DFT results

With r2SCAN0, we obtain for YGaF$_6$ (Fm$\bar{3}$m, #225) a formation energy of -3.78 eV per atom.